Relaxed structures from a DFT study of a Ge vacancy near the interface of SiO2 on relaxed Si0.25Ge0.75(001)

They can include metastable forms and reference structures, such as a clean host or a free molecule. Learned potentials proposed many of the starting structures, and made any amorphous part.

A periodic cell (Ge69H4O72Si66, charge +1, net moment 1 μB), relaxed in r2SCAN:
211
Lattice="11.2212 0 0 0 11.2212 0 0.0683 0.5976 30.4881" pbc="T T T"
O 10.686 5.496 0.168
O 3.663 0.029 0.36
O 11.182 0.337 0.378
Ge 6.782 1.173 0.526
Ge 1.716 7.457 0.519
O 5.358 9.323 0.455
Si 4.825 4.827 0.713
Si 6.707 6.402 0.727
Si 0.996 1.52 0.84
Si 9.665 4.477 0.92
Si 10.119 10.41 0.854
Si 5.893 8.402 1.703
Si 2.858 0.432 1.759
Ge 5.723 2.938 1.911
Ge 2.921 5.815 1.883
Ge 0.113 8.695 2.029
Ge 8.421 0.197 2.14
Ge 11.048 2.991 2.211
Ge 8.348 5.783 2.32
Ge 1.796 9.973 3.22
Ge 4.221 1.632 3.322
Ge 1.47 4.417 3.336
Ge 4.315 7.266 3.267
Ge 7.052 9.818 3.326
Ge 7.072 4.183 3.548
Ge 9.879 7.287 3.452
Ge 9.808 1.528 3.721
Ge 5.6 0.097 4.686
Si 2.824 2.99 4.736
Ge 5.588 5.738 4.808
Ge 0.041 5.789 4.79
Si 2.941 8.613 4.809
Si 8.457 8.61 4.832
Si 8.443 2.939 5.051
Ge 1.323 1.459 5.874
Ge 9.847 10.076 6.107
Ge 6.961 1.511 6.213
Si 4.149 4.367 6.152
Si 9.861 4.397 6.218
Ge 7.059 7.16 6.154
Ge 1.437 7.255 6.151
Si 4.257 9.987 6.168
Ge 0.042 2.905 7.474
Si 0.022 8.65 7.519
Ge 2.767 11.365 7.465
Ge 8.426 0.162 7.611
Ge 5.549 2.985 7.556
Ge 2.806 5.784 7.556
Ge 8.462 5.781 7.595
Ge 5.635 8.593 7.553
Ge 1.425 4.326 8.95
Ge 4.142 1.582 8.963
Ge 9.842 1.595 8.979
Ge 7.037 4.345 8.981
Ge 4.211 7.196 8.972
Ge 9.845 7.257 8.956
Ge 1.417 9.96 8.959
Ge 7.034 9.953 9.008
Ge 11.202 5.739 10.348
Si 2.817 2.991 10.382
Si 8.46 2.981 10.372
Ge 5.598 5.759 10.377
Si 2.833 8.589 10.372
Si 8.435 8.6 10.385
Ge 5.591 11.385 10.378
Ge 11.232 11.376 10.396
Ge 1.438 7.143 11.728
Si 4.212 9.964 11.741
Si 9.798 9.97 11.732
Ge 1.444 1.609 11.785
Ge 7.059 1.604 11.761
Si 9.805 4.349 11.757
Si 4.196 4.364 11.75
Ge 7.024 7.19 11.757
Ge 5.642 3.055 13.146
Ge 8.412 5.733 13.136
Ge 11.167 8.534 13.068
Ge 2.891 11.391 13.145
Ge 11.225 3.019 13.197
Ge 2.812 5.714 13.188
Ge 5.574 8.58 13.174
Ge 8.461 11.37 13.166
Ge 1.379 9.949 14.401
Ge 9.821 7.095 14.548
Ge 4.331 1.608 14.57
Ge 9.821 1.61 14.614
Ge 4.128 7.185 14.619
Ge 7.07 9.928 14.569
Ge 1.433 4.345 14.715
Ge 6.985 4.465 14.668
Si 8.495 8.537 15.924
Si 2.652 8.594 15.904
Ge 0.068 11.348 15.927
Si 2.873 2.877 16.03
Si 8.416 3.027 15.973
Ge 5.75 11.374 15.995
Ge 11.228 5.821 16.126
Ge 5.556 5.923 16.13
Ge 3.761 10.37 17.016
Si 2.029 0.863 17.105
Si 10.298 9.521 17.105
Si 7.215 1.561 17.34
Si 0.824 7.839 17.252
Si 4.26 4.298 17.373
Si 7.049 7.395 17.426
Ge 9.895 4.208 17.476
H 10.917 3.158 17.939
O 8.429 0.922 18.277
O 7.737 6.274 18.372
Si 5.54 2.667 18.542
O 3.299 5.089 18.487
O 6.482 8.549 18.461
H 3.959 10.012 18.485
O 9.891 9.959 18.643
O 1.848 0.809 18.762
O 4.357 1.597 18.949
O 1.018 7.707 18.898
Si 8.876 5.503 19.22
Si 9.004 11.099 19.378
O 0.891 5.216 19.628
Si 2.922 1.583 19.703
Si 2.384 4.628 19.748
O 2.284 3.045 19.829
O 9.942 6.608 19.763
O 6.196 3.173 19.933
Si 0.324 6.698 19.962
Si 6.646 9.17 19.955
O 7.693 10.396 20.022
O 9.953 0.624 20.48
O 8.146 4.823 20.504
O 5.201 9.697 20.494
Si 6.699 4.272 20.989
O 5.583 5.443 21.031
O 7.156 8.029 21.006
O 3.178 0.989 21.165
O 2.984 5.125 21.151
O 3.955 7.518 21.264
O 0.677 7.13 21.472
Si 4.22 5.984 21.697
Si 4.408 8.996 21.735
Si 10.547 11.471 21.955
O 3.117 9.834 22.204
O 10.05 9.953 22.174
O 0.939 11.466 22.182
O 6.843 3.518 22.396
Si 2.547 11.35 22.369
Si 6.936 8.008 22.617
O 5.525 8.782 22.919
O 9.897 1.236 23.054
Si 0.504 6.871 23.054
O 6.913 6.487 23.153
O 4.225 5.829 23.307
O 11.03 5.445 23.373
O 8.13 8.713 23.403
Si 9.668 9.132 23.5
O 10.724 7.951 23.689
O 3.085 0.666 23.799
O 1.923 6.976 23.808
Si 6.561 3.07 23.917
O 5.178 2.256 24.064
Si 9.322 1.947 24.386
O 7.712 2.031 24.362
O 9.889 3.436 24.442
Si 3.213 6.294 24.486
Si 10.154 4.991 24.655
Si 7.184 5.933 24.656
O 6.558 4.44 24.805
O 8.784 5.829 24.836
O 9.747 10.033 24.802
Si 4.075 1.387 24.862
O 2.821 4.995 25.352
O 3.935 7.38 25.438
O 9.767 1.184 25.745
O 3.185 2.418 25.727
O 6.54 7.004 25.704
O 4.765 11.57 25.917
O 11.004 5.208 26.012
Si 10.243 10.892 26.032
O 0.639 10.827 26.172
Si 3.236 3.867 26.418
Si 5.196 7.594 26.428
O 5.217 9.158 26.867
O 4.681 4.173 27.078
Si 4.535 10.598 27.204
O 9.605 10.252 27.383
O 2.933 10.483 27.438
O 2.214 3.864 27.648
Si 10.762 5.133 27.596
Si 1.441 11.056 27.563
O 5.023 6.71 27.779
O 1.327 1.4 27.918
O 9.257 5.635 27.959
O 10.961 3.613 28.163
Si 5.261 5.163 28.206
O 6.827 4.768 28.348
O 0.603 6.156 28.293
Si 1.188 2.914 28.429
O 5.133 11.189 28.619
Si 10.312 9.754 28.745
O 0.656 10.215 28.714
O 10.326 8.164 29.009
Si 8.096 5.455 29.062
Si 0.201 7.088 29.558
O 4.543 4.981 29.651
O 7.554 6.852 29.738
H 7.59 2.317 29.799
O 1.545 2.938 30.004
O 9.509 10.438 29.972
Si 5.18 11.37 30.246
O 8.704 4.504 30.254
H 2.792 9.066 30.466

A periodic cell (Ge69H4O72Si66, charge +1, net moment 1 μB), relaxed in r2SCAN:
211
Lattice="11.2212 0 0 0 11.2212 0 0.0683 0.5976 30.4881" pbc="T T T"
O 3.73 0.226 0.14
H 2.826 8.438 0.051
O 10.602 5.689 0.213
O 11.143 0.368 0.4
Ge 6.847 1.172 0.441
O 5.299 9.42 0.478
Ge 1.743 7.528 0.636
Si 4.847 4.81 0.673
Si 6.695 6.443 0.702
Si 1.006 1.534 0.775
Si 9.66 4.564 0.91
Si 10.308 10.369 1.091
Si 2.912 0.417 1.576
Si 5.829 8.429 1.678
Ge 2.93 5.759 1.844
Ge 5.751 2.923 1.868
Ge 8.375 0.136 2.064
Ge 11.069 3.065 2.1
Ge 8.337 5.846 2.323
Ge 0.553 8.858 2.502
Ge 4.198 1.596 3.236
Ge 4.238 7.268 3.234
Ge 1.449 4.417 3.337
Ge 7.014 9.803 3.322
Ge 9.662 1.643 3.468
Ge 7.01 4.249 3.533
Ge 9.933 7.342 3.452
Si 2.586 8.569 4.498
Ge 5.514 11.278 4.642
Si 2.817 2.967 4.688
Ge 11.061 0.167 4.812
Ge 11.189 5.738 4.795
Ge 5.511 5.757 4.775
Si 8.423 8.576 4.828
Si 8.348 2.946 4.986
Si 4.014 9.927 5.963
Ge 1.424 1.541 6.066
Si 4.133 4.331 6.128
Ge 7.002 7.141 6.13
Ge 1.398 7.186 6.106
Ge 6.92 1.455 6.153
Si 9.796 4.34 6.192
Si 9.757 9.944 6.198
Ge 5.481 8.57 7.424
Ge 5.535 2.944 7.536
Ge 11.184 2.931 7.539
Ge 2.779 5.74 7.532
Ge 2.787 11.329 7.503
Ge 8.397 5.741 7.575
Ge 11.188 8.563 7.559
Ge 8.369 11.352 7.593
Ge 4.168 7.169 8.943
Ge 6.933 9.909 8.932
Ge 4.153 1.537 8.971
Ge 9.794 1.541 8.987
Ge 1.392 4.319 8.965
Ge 7 4.302 8.97
Ge 9.774 7.163 8.996
Ge 1.399 9.945 8.979
Si 8.347 8.559 10.349
Si 8.421 2.948 10.376
Si 2.794 2.958 10.368
Ge 5.563 5.733 10.357
Ge 11.164 5.702 10.381
Si 2.806 8.557 10.369
Ge 11.201 11.343 10.407
Ge 5.577 11.351 10.382
Si 4.168 4.333 11.736
Ge 1.411 7.121 11.732
Si 4.191 9.928 11.74
Si 9.739 9.929 11.703
Ge 1.422 1.583 11.784
Ge 7.037 1.564 11.768
Si 9.778 4.301 11.77
Ge 6.981 7.154 11.758
Ge 5.616 3.028 13.141
Ge 8.383 5.705 13.137
Ge 11.124 8.511 13.053
Ge 2.871 11.36 13.14
Ge 11.206 2.982 13.206
Ge 2.79 5.686 13.18
Ge 5.547 8.55 13.181
Ge 8.44 11.336 13.165
Ge 1.345 9.926 14.389
Ge 9.799 7.071 14.545
Ge 4.315 1.578 14.572
Ge 9.805 1.569 14.614
Ge 4.103 7.156 14.617
Ge 7.051 9.898 14.574
Ge 1.419 4.318 14.71
Ge 6.961 4.433 14.672
Si 8.485 8.518 15.93
Si 2.626 8.571 15.891
Ge 0.053 11.32 15.93
Si 2.86 2.853 16.03
Si 8.405 2.993 15.969
Ge 5.744 11.35 16.008
Ge 11.22 5.803 16.114
Ge 5.534 5.904 16.132
Ge 3.743 10.342 17.009
Si 2.015 0.839 17.102
Si 10.289 9.502 17.12
Si 0.811 7.816 17.253
Si 7.222 1.537 17.364
Si 4.245 4.276 17.375
Si 7.04 7.374 17.422
Ge 9.897 4.18 17.453
H 10.924 3.137 17.919
O 8.439 0.923 18.319
O 7.73 6.236 18.343
Si 5.532 2.647 18.543
O 3.277 5.058 18.49
O 6.498 8.524 18.474
H 3.934 9.97 18.477
O 9.902 9.955 18.658
O 1.833 0.788 18.758
O 4.34 1.58 18.928
O 1.022 7.68 18.896
Si 8.881 5.478 19.186
Si 9.019 11.088 19.412
Si 2.913 1.56 19.695
O 0.887 5.2 19.67
O 9.936 6.594 19.726
O 2.269 3.018 19.841
Si 2.377 4.602 19.764
O 6.172 3.146 19.945
Si 0.312 6.687 19.968
Si 6.668 9.148 19.967
O 7.707 10.377 20.039
O 9.962 0.581 20.539
O 8.158 4.787 20.463
O 5.222 9.677 20.5
Si 6.717 4.251 20.974
O 5.607 5.427 21.025
O 7.191 8.014 21.018
O 3.194 0.952 21.146
O 3.005 5.091 21.157
O 3.962 7.495 21.224
O 0.622 7.152 21.477
Si 4.238 5.969 21.68
Si 4.423 8.962 21.727
Si 10.572 11.513 22.029
O 3.137 9.802 22.204
O 0.967 11.426 22.184
O 6.915 3.507 22.378
O 9.99 10.071 22.418
Si 2.574 11.321 22.36
Si 6.956 7.974 22.626
O 5.529 8.723 22.915
O 10.035 1.394 23.078
O 6.959 6.444 23.136
Si 0.488 6.9 23.066
O 4.253 5.848 23.291
O 11.011 5.476 23.395
O 8.117 8.68 23.457
O 10.746 7.993 23.739
Si 9.632 9.139 23.67
O 3.128 0.654 23.777
O 1.934 6.977 23.77
Si 6.628 3.055 23.894
O 5.257 2.216 23.996
Si 9.416 1.997 24.444
O 7.807 2.062 24.365
Si 3.221 6.3 24.457
O 9.988 3.473 24.649
Si 10.198 5.051 24.73
Si 7.201 5.909 24.65
Si 4.144 1.38 24.812
O 6.582 4.415 24.789
O 8.793 5.834 24.884
O 9.613 9.874 25.088
O 2.84 4.988 25.305
O 3.924 7.385 25.424
O 3.275 2.424 25.678
O 6.529 6.979 25.675
O 9.824 1.141 25.754
O 4.852 11.568 25.854
O 11.075 5.397 26.045
O 0.629 10.7 26.215
Si 10.23 10.863 26.169
Si 3.29 3.872 26.37
Si 5.199 7.59 26.396
O 5.262 9.155 26.805
O 4.729 4.202 27.03
Si 4.607 10.602 27.137
O 3.004 10.521 27.372
Si 1.504 11.055 27.537
O 2.263 3.857 27.595
Si 10.829 5.19 27.622
O 9.675 10.465 27.653
O 1.341 1.416 27.772
O 5.024 6.732 27.763
O 10.981 3.619 28.05
O 9.327 5.704 27.98
Si 5.299 5.186 28.168
Si 1.2 2.913 28.327
O 6.878 4.835 28.295
O 0.71 6.068 28.446
O 5.243 11.172 28.538
O 10.533 8.17 28.788
O 0.817 10.295 28.801
Si 10.495 9.776 28.868
Si 8.129 5.525 29.041
O 4.589 4.961 29.609
Si 0.273 7.132 29.596
O 7.563 6.913 29.72
H 7.682 2.361 29.755
O 1.518 2.906 29.908
O 8.715 4.571 30.24
Si 5.238 11.426 30.15
O 9.835 10.101 30.308

A periodic cell (Ge69H4O72Si66, charge -3, net moment 1 μB), relaxed in r2SCAN:
211
Lattice="11.2212 0 0 0 11.2212 0 0.0683 0.5976 30.4881" pbc="T T T"
O 10.559 5.554 0.077
O 11.165 0.332 0.353
O 3.607 11.167 0.403
Ge 1.686 7.441 0.545
O 5.379 9.293 0.47
Ge 6.733 1.171 0.555
Si 4.816 4.818 0.754
Si 6.697 6.387 0.761
Si 1.003 1.484 0.871
Si 9.652 4.481 0.916
Si 10.118 10.397 0.886
Si 2.81 0.348 1.838
Si 5.899 8.382 1.752
Ge 2.912 5.795 1.904
Ge 5.669 2.92 1.967
Ge 0.142 8.695 2.039
Ge 8.419 0.224 2.128
Ge 11.062 3.044 2.149
Ge 8.331 5.747 2.348
Ge 4.323 7.239 3.308
Ge 7.078 9.828 3.349
Ge 4.131 1.641 3.38
Ge 1.504 4.362 3.392
Ge 9.875 7.282 3.447
Ge 1.614 10.111 3.395
Ge 7.03 4.178 3.61
Ge 9.865 1.56 3.66
Ge 5.579 0.094 4.689
Si 2.932 8.619 4.741
Ge 5.533 5.684 4.829
Ge 0.042 5.772 4.789
Si 2.581 2.774 4.902
Si 8.511 8.634 4.865
Si 8.479 2.935 4.999
Ge 0.555 0.558 5.098
Si 4.063 4.251 6.096
Ge 1.464 7.238 6.149
Ge 7.068 7.154 6.112
Ge 10.016 10.077 6.093
Ge 7.013 1.482 6.192
Si 9.925 4.326 6.236
Si 4.197 9.998 6.16
Ge 2.628 0.243 7.364
Ge 0.244 2.769 7.355
Ge 5.539 2.937 7.515
Ge 2.806 5.723 7.539
Ge 5.63 8.594 7.527
Ge 8.477 5.748 7.565
Si 0.032 8.594 7.551
Ge 8.505 11.345 7.577
Ge 4.113 1.522 8.922
Ge 9.893 1.637 8.925
Ge 1.374 4.295 8.938
Ge 7.035 4.307 8.943
Ge 4.207 7.174 8.938
Ge 1.454 9.949 8.94
Ge 9.857 7.211 8.96
Ge 7.057 9.963 8.97
Si 2.831 2.99 10.349
Si 8.47 2.955 10.35
Ge 5.602 5.735 10.344
Ge 11.21 5.721 10.365
Si 2.843 8.568 10.363
Si 8.438 8.587 10.362
Ge 5.598 11.373 10.352
Ge 11.227 11.358 10.353
Ge 1.454 1.591 11.747
Ge 7.064 1.588 11.746
Si 4.198 4.348 11.736
Ge 1.441 7.135 11.731
Ge 7.028 7.168 11.731
Si 4.228 9.949 11.727
Si 9.805 9.961 11.713
Si 9.807 4.324 11.75
Ge 5.645 3.043 13.135
Ge 8.415 5.717 13.126
Ge 11.176 8.537 13.062
Ge 2.893 11.375 13.124
Ge 11.236 2.99 13.181
Ge 2.819 5.699 13.182
Ge 5.585 8.56 13.159
Ge 8.47 11.358 13.153
Ge 1.381 9.949 14.403
Ge 9.826 7.09 14.535
Ge 4.327 1.599 14.56
Ge 9.834 1.589 14.608
Ge 4.132 7.176 14.612
Ge 7.08 9.91 14.56
Ge 1.441 4.322 14.703
Ge 6.985 4.45 14.662
Si 8.505 8.525 15.93
Si 2.656 8.585 15.904
Ge 0.079 11.342 15.948
Si 2.872 2.861 16.044
Si 8.419 3.007 15.966
Ge 5.753 11.358 15.986
Ge 11.241 5.814 16.113
Ge 5.559 5.919 16.134
Ge 3.763 10.359 17.025
Si 2.036 0.848 17.13
Si 10.313 9.505 17.106
Si 7.218 1.541 17.33
Si 0.832 7.824 17.25
Si 4.263 4.291 17.37
Si 7.055 7.387 17.426
Ge 9.892 4.207 17.461
H 10.903 3.173 17.986
O 8.419 0.909 18.31
O 7.729 6.289 18.423
Si 5.555 2.667 18.524
O 3.313 5.062 18.53
O 6.494 8.55 18.48
H 3.956 10.003 18.5
O 9.899 9.933 18.662
O 1.866 0.801 18.806
O 1.031 7.692 18.914
O 4.38 1.607 18.992
Si 8.886 5.493 19.214
Si 9.02 11.081 19.379
Si 2.944 1.579 19.726
O 0.903 5.206 19.691
Si 2.396 4.614 19.782
O 9.95 6.595 19.789
O 2.292 3.033 19.904
O 6.217 3.18 19.924
Si 0.33 6.696 19.974
Si 6.67 9.16 19.965
O 7.726 10.376 20.07
O 9.984 0.61 20.479
O 8.168 4.822 20.524
O 5.231 9.697 20.527
Si 6.719 4.265 20.983
O 7.162 8.009 21.02
O 5.599 5.435 21.056
O 3.212 0.98 21.194
O 2.997 5.125 21.188
O 3.981 7.514 21.293
O 0.666 7.155 21.489
Si 4.239 5.976 21.721
Si 4.439 8.992 21.759
Si 10.577 11.469 21.95
O 3.147 9.826 22.236
O 10.069 9.958 22.192
O 0.968 11.452 22.198
O 6.854 3.502 22.393
Si 2.578 11.345 22.393
Si 6.957 7.987 22.627
O 5.555 8.773 22.945
O 9.933 1.254 23.036
Si 0.518 6.901 23.073
O 6.926 6.47 23.169
O 4.247 5.827 23.333
O 11.032 5.487 23.403
O 8.164 8.681 23.401
Si 9.685 9.15 23.525
O 10.774 8.001 23.738
O 3.11 0.658 23.826
O 1.951 6.989 23.798
Si 6.583 3.056 23.914
O 5.2 2.246 24.065
O 7.728 1.998 24.34
Si 9.341 1.961 24.363
O 9.846 3.472 24.372
Si 3.225 6.3 24.504
Si 10.154 5.006 24.678
Si 7.193 5.929 24.681
O 6.602 4.42 24.808
O 9.694 10.079 24.808
Si 4.098 1.393 24.892
O 8.795 5.864 24.86
O 2.805 5.008 25.358
O 3.939 7.393 25.446
O 9.818 1.228 25.722
O 3.205 2.449 25.711
O 6.529 7.001 25.707
O 11 5.15 26.032
Si 10.249 10.921 26.037
O 4.796 11.595 25.95
O 0.643 10.807 26.126
Si 3.236 3.886 26.438
Si 5.195 7.602 26.454
O 5.231 9.172 26.854
O 4.682 4.211 27.066
Si 4.543 10.606 27.241
O 9.609 10.32 27.388
O 2.931 10.475 27.366
Si 1.447 11.062 27.526
Si 10.756 5.111 27.634
O 2.211 3.863 27.653
O 1.34 1.416 27.809
O 5.01 6.72 27.789
O 9.244 5.606 27.945
O 10.97 3.587 28.182
Si 5.265 5.171 28.237
O 6.834 4.79 28.303
O 0.608 6.136 28.28
Si 1.2 2.89 28.445
Si 10.327 9.775 28.747
O 0.666 10.256 28.682
O 5.094 11.172 28.656
O 10.371 8.176 28.873
Si 8.091 5.454 29.082
Si 0.211 7.107 29.544
O 4.553 4.964 29.659
O 7.538 6.847 29.736
H 7.464 2.289 29.765
O 1.597 2.845 29.988
O 9.524 10.413 29.975
O 8.68 4.481 30.244
Si 5.148 11.355 30.321
H 2.738 9.043 30.427

A periodic cell (Ge69H4O72Si66, charge +2), relaxed in r2SCAN:
211
Lattice="11.2212 0 0 0 11.2212 0 0.0683 0.5976 30.4881" pbc="T T T"
O 10.683 5.507 0.172
O 3.67 0.042 0.346
O 11.187 0.333 0.385
Ge 6.788 1.169 0.527
Ge 1.723 7.438 0.491
O 5.35 9.33 0.47
Si 4.822 4.819 0.705
Si 6.702 6.399 0.717
Si 0.996 1.522 0.831
Si 10.119 10.407 0.843
Si 9.66 4.484 0.911
Si 2.866 0.429 1.743
Si 5.894 8.397 1.7
Ge 5.722 2.933 1.908
Ge 2.921 5.809 1.876
Ge 0.106 8.669 1.999
Ge 8.433 0.199 2.144
Ge 11.048 3.001 2.196
Ge 8.339 5.781 2.318
Ge 1.837 9.894 3.144
Ge 4.216 1.624 3.322
Ge 1.465 4.415 3.332
Ge 4.315 7.257 3.262
Ge 7.053 9.823 3.325
Ge 9.885 7.273 3.446
Ge 7.067 4.179 3.547
Ge 9.822 1.548 3.713
Ge 5.598 0.094 4.685
Si 2.796 2.968 4.732
Ge 5.576 5.723 4.806
Ge 0.038 5.78 4.795
Si 2.941 8.606 4.809
Si 8.451 8.592 4.817
Si 8.446 2.943 5.046
Ge 1.288 1.478 5.93
Ge 6.954 1.518 6.204
Si 4.133 4.35 6.157
Si 9.852 4.403 6.229
Ge 1.441 7.241 6.15
Ge 7.037 7.15 6.17
Si 4.246 9.994 6.167
Ge 9.755 9.958 6.272
Ge 0.029 2.928 7.502
Ge 2.754 11.362 7.47
Ge 8.41 0.21 7.644
Ge 5.543 2.982 7.558
Ge 2.807 5.777 7.56
Ge 8.452 5.78 7.604
Si 0.059 8.621 7.565
Ge 5.621 8.599 7.556
Ge 4.133 1.584 8.967
Ge 9.852 1.609 9.014
Ge 1.43 4.333 8.97
Ge 7.028 4.341 8.991
Ge 4.208 7.191 8.981
Ge 9.828 7.247 8.981
Ge 7.026 9.942 9.019
Ge 1.428 9.966 8.99
Si 2.817 2.989 10.394
Si 8.454 2.984 10.388
Ge 11.205 5.738 10.365
Ge 5.596 5.759 10.385
Si 2.838 8.587 10.387
Si 8.435 8.608 10.401
Ge 5.587 11.392 10.384
Ge 11.234 11.376 10.418
Ge 1.441 7.144 11.743
Si 9.799 9.973 11.75
Ge 1.446 1.61 11.802
Ge 7.055 1.606 11.773
Si 9.799 4.35 11.77
Si 4.196 4.363 11.76
Ge 7.022 7.189 11.767
Si 4.22 9.957 11.75
Ge 8.413 5.735 13.144
Ge 11.165 8.533 13.08
Ge 11.227 3.024 13.208
Ge 5.642 3.057 13.155
Ge 2.811 5.712 13.197
Ge 5.578 8.581 13.185
Ge 2.899 11.395 13.153
Ge 8.459 11.372 13.177
Ge 1.388 9.944 14.402
Ge 4.338 1.608 14.579
Ge 9.818 1.612 14.623
Ge 9.823 7.088 14.559
Ge 4.134 7.181 14.625
Ge 7.071 9.927 14.579
Ge 1.435 4.347 14.726
Ge 6.989 4.466 14.675
Si 8.498 8.534 15.926
Si 2.659 8.593 15.906
Ge 0.074 11.348 15.922
Si 2.878 2.876 16.034
Si 8.419 3.033 15.982
Ge 5.753 11.374 16.003
Ge 11.23 5.818 16.138
Ge 5.559 5.92 16.133
Ge 3.767 10.366 17.02
Si 2.037 0.861 17.105
Si 10.299 9.519 17.102
Si 7.217 1.562 17.345
Si 0.829 7.84 17.254
Si 4.264 4.298 17.378
Si 7.052 7.391 17.431
Ge 9.902 4.204 17.492
H 10.925 3.148 17.936
O 8.437 0.922 18.268
O 7.745 6.264 18.362
O 3.299 5.098 18.476
O 6.485 8.544 18.458
H 3.968 10.004 18.486
Si 5.541 2.665 18.553
O 9.897 9.965 18.633
O 1.852 0.8 18.757
O 1.02 7.715 18.896
O 4.357 1.596 18.951
Si 8.879 5.506 19.23
Si 9.007 11.101 19.377
O 0.893 5.225 19.616
Si 2.918 1.585 19.702
Si 2.384 4.632 19.739
O 2.277 3.048 19.792
O 9.946 6.616 19.757
O 6.206 3.177 19.933
Si 0.328 6.704 19.964
Si 6.647 9.169 19.956
O 7.692 10.396 20.008
O 9.956 0.624 20.474
O 8.148 4.829 20.511
O 5.198 9.694 20.484
Si 6.7 4.276 20.997
O 5.584 5.445 21.029
O 7.158 8.032 21.006
O 2.989 5.114 21.143
O 3.167 1.006 21.168
O 3.947 7.516 21.252
O 0.684 7.129 21.471
Si 4.217 5.985 21.693
Si 4.401 8.995 21.725
Si 10.543 11.469 21.953
O 3.111 9.838 22.185
O 10.046 9.948 22.164
O 0.933 11.467 22.182
O 6.841 3.517 22.4
Si 2.541 11.352 22.367
Si 6.931 8.012 22.618
O 5.515 8.78 22.911
O 9.882 1.23 23.048
Si 0.501 6.87 23.054
O 6.912 6.491 23.153
O 4.219 5.834 23.302
O 11.034 5.441 23.368
O 8.119 8.727 23.405
Si 9.662 9.132 23.494
O 10.707 7.941 23.678
O 3.085 0.658 23.798
O 1.918 6.982 23.811
Si 6.556 3.07 23.922
O 5.17 2.261 24.067
Si 9.313 1.945 24.379
O 7.703 2.027 24.367
O 9.878 3.434 24.424
Si 3.209 6.295 24.483
Si 10.15 4.985 24.645
Si 7.184 5.933 24.655
O 6.556 4.441 24.806
O 8.784 5.83 24.833
O 9.76 10.032 24.797
Si 4.07 1.385 24.861
O 2.818 4.993 25.345
O 3.933 7.376 25.44
O 9.771 1.186 25.739
O 3.174 2.411 25.728
O 6.541 7.002 25.706
O 4.76 11.568 25.917
O 10.999 5.191 26.006
Si 10.248 10.895 26.024
O 0.644 10.83 26.175
Si 3.228 3.863 26.41
Si 5.195 7.591 26.427
O 5.216 9.154 26.871
O 4.672 4.165 27.077
Si 4.537 10.595 27.2
O 9.605 10.257 27.377
O 2.937 10.483 27.455
O 2.205 3.865 27.642
Si 10.754 5.122 27.586
Si 1.443 11.054 27.567
O 5.021 6.706 27.78
O 1.327 1.395 27.935
O 9.252 5.63 27.955
O 10.955 3.608 28.17
Si 5.252 5.158 28.199
O 0.593 6.15 28.285
Si 1.185 2.914 28.425
O 6.817 4.759 28.354
O 5.146 11.185 28.616
Si 10.308 9.757 28.735
O 0.654 10.21 28.717
O 10.316 8.166 29.01
Si 8.089 5.451 29.052
Si 0.188 7.084 29.542
O 4.535 4.976 29.649
O 7.552 6.85 29.735
H 7.604 2.326 29.814
O 1.545 2.944 30.004
O 9.504 10.44 29.966
Si 5.186 11.369 30.236
O 8.698 4.507 30.253
H 2.803 9.056 30.462
